Compound; Symmetry; Method; Remark; Result; measured
Au₈Zn₃; C2/m, No. 12; PET-OMat-S (machine-learned potential); -; incompressibility 119 GPa; -
Fe₃IrSi₄; R3, No. 146; rMS-RPBEl; doubtful: it includes the strain energy of another functional's geometry; enthalpy of formation -0.49 eV per atom; -
CdP₂ (cadmium diphosphide); R3m, No. 160; r²SCAN+rVV10; -; "density 4.473 g cm⁻³; average nearest-neighbor distance 2.546 Å; unit-cell edge length a 3.191 Å; c-axis length 22.02 Å; mean distance d_avg of the 12 nearest atoms from the Cd site 3.377 Å"; CdP2 (tetragonal): density 4.19 g/cm³
Al₃As₅Ga₄P₂; Imm2, No. 44; LAK; -; directionally averaged hole effective mass (harmonic mean) 0.247 m_0; -
HgMg2Te3; Imm2; PET-OMAD-S (machine-learned potential); -; enthalpy of formation -0.58 eV per atom; -
TeAsCl; C2/m; PET-OMat-S+D3(BJ) (machine-learned potential); -; volume 26.3 Å³/atom; -
N₃Sb; R3, No. 146; DFT (PBEsol); -; k (193 nm) 1.506; -
alpha-PbO; P4/nmm; rVV10; -; directionally averaged hole effective mass (harmonic mean) 3.092 m_0; -